Simulation summary

We ran PBE0-D3(BJ)//ωB97X-D3(BJ) on the reactant complex of the gas-phase reaction Hf(N(CH3)2)3Cp + Si(NH2)4 → Hf(N(CH3)2)2(NH2)Cp + Si(NH2)3(N(CH3)2) (singlet; second reactant: a molecular model of an amino group; surface modeled: silicon nitride) (remark: not checked against measurements) and found that its ΔH(298 K) relative to separated reactants is -29.3 kJ/mol. We ran r2SCAN ΔSCF on r2SCAN+rVV10 geometries on a Hf atom (bonded to 4 F, and to 3 O of the surface) of intact adsorbed HfF4 on hydroxylated anatase TiO2(001), with 4.7 terminal OH per nm² (coverage 0.78 per nm²) (remark: not checked against measurements; the real surface's full reconstruction is left out; less sure for a transition metal in a compound) and found that its Hf 4f7/2 CLS relative to Hf coordinated to 4 F in an isolated HfF₄ molecule is -2.39 eV, its ΔBE_initial(Hf 4f7/2) vs. Hf bonded to 4 F in HfF₄(g) is -0.06 eV and its Hf 4f7/2 BE shift due to final-state effects, referenced to Hf with 4 bonded F neighbors in HfF₄ vapor is -2.33 eV.